{"compound": "SnBi2CaO8", "space_group": "C2/m, #12", "method": "r²SCAN", "bulk modulus [GPa]": 146}